First-principles data

Q: What does r2SCAN give for missing O atom with S added, near the boundary of amorphous HfO2 on amorphous In2O3 (0.6 Å deep in a-In2O3, measured from interface 1) (remark: one site in one model; a metastable level in HSE06; the glass itself may hold the carrier; includes a wider rearrangement of the stack; its depth differs with its charge; the same calculation in HSE06 missed its lab check)?
A: The (+1/0) charge transition level above the VBM of amorphous In2O3 is 0.53 eV.